* Cs2CuVS4 (Fddd): PBE E_f -1.1 eV per atom
* YAsP4 (P21/m): HSE06 calculated smallest direct gap 1.27 eV